Calculated properties

r2SCAN run on AgSnVO₅ (space group C2/c) finished: quadrupole coupling size (V) = 2.55 MHz, highest NQR line (V) = 0.546 MHz
r2SCAN run on La2Ni9In (space group Cmmm) finished: quadrupole coupling size (In) = 284 MHz, highest NQR line (In) = 45.5 MHz
r2SCAN+rVV10 run on Na2Ga2Te3Se (space group C2) finished: quadrupole coupling size (Ga) = 13.3 MHz, highest NQR line (Ga) = 6.64 MHz, field gradient Vzz (Se) = -23.5 ×10²¹ V/m², field gradient's asymmetry (Se) = 0.81
r2SCAN+rVV10 run on SrCaCdAsP (space group Cmc2₁) finished: quadrupole coupling size (Ca) = 1.47 MHz, highest NQR line (Ca) = 0.310 MHz, field gradient Vzz (Cd) = 6.57 ×10²¹ V/m², field gradient's asymmetry (Cd) = 0.24, field gradient Vzz (As) = -11.1 ×10²¹ V/m², field gradient's asymmetry (As) = 0.02
r2SCAN run on Mn4AlGe (space group Pmc21) finished: quadrupole coupling size (Ge) = 12.7 MHz, highest NQR line (Ge) = 2.10 MHz
r2SCAN+U run on BaNi₂Sc₈O₁₅ (space group Cmc2₁) finished: quadrupole coupling size (Ni) = 3.68 MHz, highest NQR line (Ni) = 1.87 MHz
r2SCAN+rVV10 run on CuCrP2S6 (space group P21/c) finished: quadrupole coupling size (Cr) = 3.68 MHz, highest NQR line (Cr) = 2.09 MHz
r2SCAN run on K₂TiO₃ (space group Cmcm) finished: quadrupole coupling size (Ti) = 10.4 MHz, highest NQR line (Ti) = 2.14 MHz
r2SCAN run on Ca₂Co₂AlC (space group Immm) finished: quadrupole coupling size (Co) = 41.1 MHz, highest NQR line (Co) = 7.95 MHz, field gradient Vzz (Al) = -5.03 ×10²¹ V/m², field gradient's asymmetry (Al) = 0.58, quadrupole coupling size (Al) = 17.8 MHz, highest NQR line (Al) = 5.05 MHz
r2SCAN run on Ni₃Zn₂Ga (space group P4/mmm) finished: quadrupole coupling size (Ga) = 11.1 MHz, highest NQR line (Ga) = 5.53 MHz
r2SCAN+U run on SrCaFe₂O₅ (space group Pna2₁) finished: quadrupole coupling size (Ca) = 2.55 MHz, highest NQR line (Ca) = 0.544 MHz
r2SCAN run on Ba₂LaPd₄Sn₃ (space group P4̄m2) finished: quadrupole coupling size (La) = 119 MHz, highest NQR line (La) = 25.4 MHz